First-principles data

LDA gives NaHf2N3 [P-3m1] a V/N of 12 Å³ per atom.
HSE12s predicts that cubic AgNiMg2 [Fm-3m] has a V/N of 16 Å³ per atom.
HSE06 gives MgIr2Sn2 [P-3m1] a V/N of 19 Å³ per atom.
MACE-MPA-0+D3(BJ) (machine-learned potential) gives rhombohedral Ir4As4TeS3 [R3] a V/N of 17 Å³ per atom.
PBEsol predicts that cubic Cu4HfMg [F-43m] has a V/N of 14 Å³ per atom.
r²SCAN gives CaPt2AlSn [P4/nmm] (+2% uniaxial strain along [110]) a V/N of 20 Å³ per atom.
MACE-MPA-0 (machine-learned potential) predicts that rhombohedral NbTi2CrN4 [R3m] has a V/N of 10 Å³ per atom.
PBEsol+D3(BJ) gives zinc-blende BeS [F-43m] a V/N of 14 Å³ per atom.
r²SCAN gives monoclinic AuCo3Hf4 [Pm] a V/N of 17 Å³ per atom.
r²SCAN predicts that Ta6AgAu [P4/mmm] has a V/N of 18 Å³ per atom.
PET-OMat-S+D3(BJ) (machine-learned potential) predicts that rhombohedral LaH2Br [R-3m] has a V/N of 18 Å³ per atom.
PBEsol gives HfRuIn5 [P4/mmm] a V/N of 21 Å³ per atom.